[MACE-MPA-0 (machine-learned potential)] Mg5CuZn4 [P4/mmm], neutral Zn-on-Mg antisite (site 3 of 3), 40-atom cell, from the pure elements: formation energy E_f = -0.08 eV
[r²SCAN+D3(BJ)] CaSc4Zn5 [P4/mmm, no. 123], (101) slab, 13.2 Å slab: work function Φ = 3.45 eV